First-principles data

According to DFT (LDA), AcSn3 (#221) has a bulk modulus of 63 GPa.
At the DFT-r2SCAN level, Sc7S8 (Fm-3m) shows a bulk modulus of 93 GPa.
According to DFT-r2SCAN, Be3Ni (#156) has a bulk modulus of 160 GPa.
According to DFT-r2SCAN, Y2Mo3O12 (P-1) has a bulk modulus of 69 GPa.
At the r²SCAN+rVV10 level, Ca2Cl2O2 (#12) shows a bulk modulus of 30 GPa.
According to DFT-r2SCAN, O48Pb15SnTi16 (#99) has a bulk modulus of 73 GPa.
According to DFT-r2SCAN, magnesium bismuthate (Bi2MgO6) (#150) has a bulk modulus of 122 GPa.
At the DFT-r2SCAN level, Ba4CaNb2O12Ti (#160) shows a bulk modulus of 128 GPa.
At the r²SCAN+rVV10 level, GeRhV (#216) shows a bulk modulus of 191 GPa.
According to DFT-r2SCAN, CaIrSi (#62) has a bulk modulus of 125 GPa.
According to DFT-r2SCAN, CoNi2Si6 (#71) has a bulk modulus of 184 GPa.
According to DFT-r2SCAN, w-BN (P63mc) has a bulk modulus of 392 GPa. In experiments on it, the bulk modulus is 375 GPa (wurtzite).
At the DFT-r2SCAN level, δ-tungstia shows a bulk modulus of 42 GPa. When WO3 (P21/c) is measured, the bulk modulus is 27 GPa.
According to r²SCAN+rVV10, copper dichloride (CuCl2) (#62) has a bulk modulus of 25 GPa.
According to r²SCAN+rVV10, AsHg2P3 (#4) has a bulk modulus of 61 GPa.
At the DFT-r2SCAN level, As6Ba3Fe4Li2 (#12) shows a bulk modulus of 50 GPa.
According to DFT-r2SCAN, ThMo6S8 (R-3) has a bulk modulus of 107 GPa.
At the r²SCAN+rVV10 level, NiPdS3 (#11) shows a bulk modulus of 37 GPa.
At the r²SCAN+rVV10 level, O4Y2 (#12) shows a bulk modulus of 148 GPa.
According to DFT-r2SCAN, Ba4O24Rb2Sb2Sn7 (#2) has a bulk modulus of 85 GPa.
According to r²SCAN+rVV10, Br4O6Os3 (#47) has a bulk modulus of 75 GPa.
At the DFT-r2SCAN level, Mn6TeO12 (R-3) shows a bulk modulus of 151 GPa.
At the r²SCAN+rVV10 level, HfS4SnSr (#62) shows a bulk modulus of 59 GPa.
At the DFT-r2SCAN level, SiTc2Ti (#225) shows a bulk modulus of 246 GPa.